Simulation summary

ZnInGaO4 (R3m), vacancy on Zn's site, ordered model, charge -2 | GGA-PBEsol (remark: its small supercell probably lowers the symmetry; a lower structure may have been missed; this charge state may not be the stable one) | distance from the vacant site to O (the nearest O) 2.04 Å | distance from the vacant site to O (the 2nd nearest O) 2.17 Å | distance from the vacant site to O (the 3rd to 4th nearest O) 2.20 Å | distance from the vacant site to O (the 5th nearest O) 2.60 Å
baddeleyite (ZrO2), vacancy on the O sublattice, 4-fold coordinated O site, defect charge +2 | HSE (remark: a lower structure may have been missed; this charge state may not be the stable one) | distance from the vacant site to O (the nearest O) 2.24 Å | distance from the vacant site to O (the 2nd nearest O) 2.29 Å | distance from the vacant site to Zr (the nearest Zr) 2.35 Å | distance from the vacant site to Zr (the 2nd nearest Zr) 2.38 Å | distance from the vacant site to Zr (the 3rd to 4th nearest Zr) 2.41 Å | distance from the vacant site to O (the 3rd nearest O) 2.45 Å
bixbyite In2O3 (Ia-3), vacancy on In's site, C2-symmetric In site, charge -3 | r²SCAN (remark: a lower structure may have been missed; this charge state may not be the stable one) | distance from the vacant site to O (the 2 nearest O) 2.26 Å | distance from the vacant site to O (the 3rd to 4th nearest O) 2.48 Å | distance from the vacant site to O (the 5th to 6th nearest O) 2.56 Å
m-HfO2, vacancy on the Hf sublattice, net charge -4 e | r²SCAN (remark: a lower structure may have been missed; this charge state may not be the stable one) | distance from the vacant site to O (the nearest O) 2.13 Å | distance from the vacant site to O (the 2nd nearest O) 2.17 Å | distance from the vacant site to O (the 3rd nearest O) 2.33 Å | distance from the vacant site to O (the 4th nearest O) 2.37 Å | distance from the vacant site to O (the 5th nearest O) 2.42 Å | distance from the vacant site to O (the 6th nearest O) 2.45 Å
α-Ga2O3, vacancy on the Ga sublattice, net charge -3 e | GGA-PBEsol (remark: a lower structure may have been missed; this charge state may not be the stable one) | distance from the vacant site to O (the 3 nearest O) 2.06 Å | distance from the vacant site to O (the 4th to 6th nearest O) 2.22 Å
sapphire (Al2O3), vacancy on the Al sublattice, net charge -3 e | GGA-PBEsol (remark: a lower structure may have been missed; this charge state may not be the stable one) | distance from the vacant site to O (the 3 nearest O) 2.01 Å | distance from the vacant site to O (the 4th to 6th nearest O) 2.12 Å